First-principles data

PmRbTe2 [No. 166]
functional: r²SCAN+rVV10
electrons per atom (filled shells, Rb 4p): 6.0
band centre from the valence band top (filled shells, Rb 4p): -11.04 eV
electrons per atom (filled shells, Pm 5d): 1.8
electrons per atom (filled shells, Te 5s): 1.7
band centre from the valence band top (filled shells, Te 5s): -9.91 eV
electrons per atom (filled shells, Te 5p): 4.8

AlCo2Pr2 [No. 15]
functional: r2SCAN
electrons per atom (filled shells, Pr 5d): 2.4
band centre from the Fermi level (filled shells, Pr 5d): -1.94 eV
electrons per atom (filled shells, Co 3d): 7.9
band centre from the Fermi level (filled shells, Co 3d): -1.81 eV
electrons per atom (filled shells, Al 3p): 2.3
band centre from the Fermi level (filled shells, Al 3p): -2.11 eV